Computed values

Calculations on ZrTiAg (P4/nmm) with EAM (force field) yield a lowest optical phonon at the zone centre (negative if imaginary) of 69.09 cm⁻¹.
Calculations on rhombohedral Br6 K1 Pb2 Tl1 (R3, #146) with DFT-PBEsol yield a lowest optical phonon at the zone centre (negative if imaginary) of 31.17 cm⁻¹, a mean electronic relative permittivity of 4.616 and a long-wavelength refractive index (mean over directions) of 2.149.
Calculations on tetragonal ordered Cs0.5Rb0.5CdP (P4mm, #99) (-0.8% biaxial strain in the (001) plane) with DFT-PBEsol yield a lowest optical phonon at the zone centre (negative if imaginary) of 61.84 cm⁻¹.
With DFT (r2SCAN), we obtain for orthorhombic Au3 Cu3 Hf3 Ti2 Zr1 (Cmm2, #35) (+1.2% uniaxial strain along [001]) a lowest optical phonon at the zone centre (negative if imaginary) of 54.94 cm⁻¹.
Calculations on rhombohedral Hf1 Mg1 N2 (R-3m, #166) with SevenNet-l3i5 (machine-learned potential) yield a lowest optical phonon at the zone centre (negative if imaginary) of 157.8 cm⁻¹.
With PET-MAD-S 1.6 (machine-learned potential), we obtain for cubic Cl6 Cs2 Rb1 Rh1 (Fm-3m, #225) a lowest optical phonon at the zone centre (negative if imaginary) of 10.29 cm⁻¹.
Calculations on trigonal H6 Ir1 Pb1 Rb1 (P3m1, #156) with PET-OMat-S (machine-learned potential) yield a lowest optical phonon at the zone centre (negative if imaginary) of 73.35 cm⁻¹.
Calculations on trigonal ordered HgS0.125Se0.875 (P3m1, #156) with DFT (r2SCAN) yield a lowest optical phonon at the zone centre (negative if imaginary) of 12.56 cm⁻¹.
Calculations on rhombohedral ordered Sn0.25Si0.75 (R3m, #160) (on the lattice of GeSi3) with DFT-PBEsol yield a lowest optical phonon at the zone centre (negative if imaginary) of 26.44 cm⁻¹.
With DFT-PBEsol, we obtain for trigonal Be7 Cd1 S5 Se3 (P3m1, #156) (+1.5% biaxial strain in the (0001) plane, other dimensions held) a lowest optical phonon at the zone centre (negative if imaginary) of 38.65 cm⁻¹, a mean electronic relative permittivity of 5.804, a long-wavelength refractive index (mean over directions) of 2.409 and a birefringence (extraordinary less ordinary index) of 0.044.
Calculations on hexagonal Se2 V1 (P63/mmc, #194) (on the lattice of VS2) with rVV10 yield a lowest optical phonon at the zone centre (negative if imaginary) of 38.55 cm⁻¹.
With r2SCAN+D3(BJ)-ATM, we obtain for orthorhombic F1 H1 O1 Zn1 (Pmn21, #31) a lowest optical phonon at the zone centre (negative if imaginary) of 100.5 cm⁻¹, a mean electronic relative permittivity of 2.826 and a long-wavelength refractive index (mean over directions) of 1.681.